At the optB88-vdW//rev-vdW-DF2 level, the reaction Ru(C6H6)* + O* → Ru* + cyclo[CH(O)CHCHCHCHCH]* on Ru(10-15) (remark: the same calculation in rev-vdW-DF2 missed its lab check; the saddle is only one stage's, and another may be higher; DFT didn't follow the whole path) shows an activation energy Ea (reference: reactants adsorbed separately) of 2.32 eV.
At the optB88-vdW//rev-vdW-DF2 level, NiSi2(100) surface in Fm-3m (outer planes as cut: Ni/Si2/Ni/Si2 at depths of 0.0/1.4/2.7/4.1 Å) (remark: not checked against measurements; in this method the crystal is unstable against its neighbouring phases) shows a surface formation energy (at mid-range chemical potentials) of 1.7 J/m2.
At the B2GP-PLYP-D3(BJ)//ωB97X-D3(BJ) level, the gas-phase dissociative ionization e⁻ + Ir(EtCp)(CO)2 → Ir(EtCp)(CO) + CO⁺ + 2 e⁻ (remark: not checked against measurements; a ground state's spin is unsure) shows a thermochemical reaction threshold ΔE(0 K) of 17.25 eV.
According to r²SCAN+rVV10, a gain peak (mostly the N-H stretch of hydrogen-bonded NH bonded to two Si; the higher in wavenumber of 2 such) in the infrared difference spectrum (after less before, reacting groups only, field normal to the surface, 20 cm-1 line width) of the step N-H* + SiMe2(NMe2)2 → N-SiMe2(NMe2)* + HNMe2 on (0001)-oriented β-Si3N4 with 6.0 NH2 and 6.0 NH surface species per nm² (computational cell 1.5 nm² in area) (remark: such values missed their lab check in r2SCAN+rVV10; the product may have lower forms) has a harmonic frequency of 3347 cm⁻¹.